Computed values

Task: estimate the rev-vdW-DF2 result for CH3CH2I on F/Ru(0001) at an F precoverage of 11.8 atoms/nm² (slab cell with a surface area of 1.02 nm²).
Answer: closest I(ads)–Ru(surf) contact 2.69 angstrom, maximum C-H bond length within the adsorbate 1.10 angstrom, carbon–carbon bond length in the adsorbate 1.51 angstrom and intra-adsorbate C–I bond length 2.21 angstrom